Formula  Symmetry  Method  Remark  Energy of mixing ΔE_mix (reference states: CdHgSTe and CdMgSTe, both in space group P3m1) [meV/atom]
Cd6HgMg5S6Te6  P31m, trigonal  PBEsol+D3(BJ)  doubtful: it includes the strain energy of another functional's geometry  18.23